First-principles data

formula & space group & case & method & surface formation energy [J/m²] \\
\hline
BaNb5O8 & P4/m & (100) surface, ending in half a plane of Ba over O & r2SCAN meta-GGA & 1.07 \\
AgTe3 & Im-3m & (100) facet, top layer AgTe3, then AgTe3 & r2SCAN+rVV10 & 0.37 \\